formula & symmetry & functional & remark & energy of formation [eV per atom] \\
\hline
Ni4MnFe3 & I4/mmm & PET-OMat-S (machine-learned potential) & - & -0.04 \\
trigonal Cs$_3$RbNa$_2$As$_2$ & P3m1, No. 156 & GGA-PBEsol & - & -0.34 \\
monoclinic Ta$_3$Mo$_3$C$_5$N & P2, No. 3 & HSE & - & -0.35 \\
orthorhombic Nb$_4$Cr$_4$Sn & Imm2, No. 44 & DFT-LDA & doubtful: it includes the strain energy of another functional's geometry & 0.14 \\
monoclinic Al$_3$Ga$_3$NP$_3$As$_2$ & Pm, No. 6 & r²SCAN & - & -0.53 \\
tetragonal Ba$_3$MgAg$_2$ & P4/mmm, No. 123 & GGA-PBEsol & - & -0.14 \\
BeZnHg3Te5 & P1 & GGA-PBEsol & - & -0.22 \\
rhombohedral La$_2$TeH$_4$ & R$\bar{3}$m, No. 166 & r²SCAN & - & -1.03 \\